First-principles data

- rhombohedral TaWCSi (R3m): DFT-PBE formation energy per atom -0.15 eV per atom
- triclinic MgCdZn2O4 (P1): DFT (LDA) formation energy per atom -1.73 eV per atom
- hexagonal V4P2O (P-6m2): DFT-PBE (remark: doubtful: it includes the strain energy of another functional's geometry) formation energy per atom -0.81 eV per atom
- tetragonal NaLiLu2O4 (I-4m2): MACE-MPA-0 (machine-learned potential) formation energy per atom -3.08 eV per atom
- monoclinic InAl3N4 (Pm): DFT-PBEsol formation energy per atom -1.23 eV per atom
- hexagonal ScCdGe (P6_3mc): DFT-PBE formation energy per atom -0.32 eV per atom
- Hf2ZrTiO8 (Cmmm): DFT-PBEsol formation energy per atom -3.43 eV per atom
- B20 PtAl: TPSS formation energy per atom -1.03 eV per atom; vs observed: formation enthalpy = -47.95 kcal/mol (298 K)